Simulation summary

PBEsol gives SrLa7Ni4Se8S8 (space group Cm) a magnetic moment of 0.00 Bohr magnetons per atom. r2SCAN+D4 predicts that Cu2Te (space group P-3m1) has a magnetic moment of 0.00 Bohr magnetons per atom. r²SCAN predicts that Sc3TaN4 (space group P6_3/mmc) has a magnetic moment of 0.00 Bohr magnetons per atom. BEEF-vdW predicts that Ag2Hg2InAsSe6 (space group Cm) has a magnetic moment of 0.00 Bohr magnetons per atom.